Computed values

With r²SCAN, we obtain for KCaClBr2 (space group Cmcm) a formation energy of -2.41 eV per atom.

With HSE, we obtain for Hf4AlAsN2 (space group P-6m2) a density of states within about 0.2 eV of the Fermi level of 0.260 states/eV per atom.

Calculations on ordered W0.5Mo0.5Ni (space group Pm) with PBEsol+DMFT yield a largest lasting moment of a d shell in the paramagnet of 0.097 μB, a largest instantaneous moment of a d shell of 1.748 μB and a mass enhancement of the quasiparticles of 1.255.

Calculations on zinc-blende Si0.5Ge0.5 ((110) plane strained biaxially by +2.4%) with GFN1-xTB (tight binding) yield an energy relative to the unstrained cell of 11.81 meV/atom and a mean in-plane stress, positive in tension of 3.307 GPa.

Calculations on NiAgIn4 (space group P4/mmm) with BLYP yield a formation energy of -0.02 eV per atom.

With HSE, we obtain for LaYSeP (space group R3m) a lowest optical phonon at the zone centre (negative if imaginary) of 119.1 cm⁻¹.

Calculations on InGa3P3Bi (space group R3m) with r²SCAN yield a lowest optical phonon at the zone centre (negative if imaginary) of 34.21 cm⁻¹.

Calculations on RuCu (space group P4/mmm) with LDA yield a formation energy of 0.40 eV per atom.